TiZrCN (space group R3m, no. 160) | r2SCAN | D(E) averaged from about 0.2 eV below to about 0.2 eV above EF 0.296 states/eV per atom | average electron speed at the Fermi level 6.766 10⁵ m/s | direction-averaged ωp 6.097 eV | in-plane Drude plasma frequency 6.051 eV | ħω_p,c 6.190 eV | ⟨ρλ⟩ (orientational average) 9.868 10⁻¹⁶ Ω m²
Au4Al3 (space group I4/mmm), +1.8% shear strain between [110] and [001] | r2SCAN+D4 | D(E) averaged from about 0.2 eV below to about 0.2 eV above EF 0.145 states/eV per atom
Mo2Ge (space group P4/nmm), on the lattice of Ti2Ge | vdW-DF2 | D(E) averaged from about 0.2 eV below to about 0.2 eV above EF 0.929 states/eV per atom
LiMgLaPd₂ (space group I-4m2, no. 119) | r2SCAN+SOC | D(E) averaged from about 0.2 eV below to about 0.2 eV above EF 0.460 states/eV per atom
Pt₃Rh (space group Cmmm, no. 65) | HISS+SOC | D(E) averaged from about 0.2 eV below to about 0.2 eV above EF 0.968 states/eV per atom | average electron speed at the Fermi level 3.826 10⁵ m/s
AuAgAl₂ (space group P4/mmm, no. 123) | SCAN | D(E) averaged from about 0.2 eV below to about 0.2 eV above EF 0.251 states/eV per atom
NiLi₃ (space group P4/mmm, no. 123), lattice parameters set to NiAu₃ values | r2SCAN | D(E) averaged from about 0.2 eV below to about 0.2 eV above EF 0.448 states/eV per atom | average electron speed at the Fermi level 5.879 10⁵ m/s | direction-averaged ωp 5.528 eV | in-plane Drude plasma frequency 5.718 eV | ħω_p,c 5.127 eV | ⟨ρλ⟩ (orientational average) 10.71 10⁻¹⁶ Ω m²
Pb2CGe (space group P-4m2) | r2SCAN+SOC | D(E) averaged from about 0.2 eV below to about 0.2 eV above EF 0.196 states/eV per atom